DFT results

HSE06 predicts that Cu3Au-type NbIr3 (+1% strain applied along the [110] axis) has a theoretical band gap of 0.00 eV.
PBEsol predicts that W2IrNi (Pmm2, no. 25) has a mean atomic volume of 13.9 Å^3/atom.